Calculated properties

According to revTPSS, LaBi3In4O12 (Pm) (remark: doubtful: it includes the strain energy of another functional's geometry) has an energy of mixing from LaInO3 and BiInO3 in the Pnma structure of 1.381 meV/atom.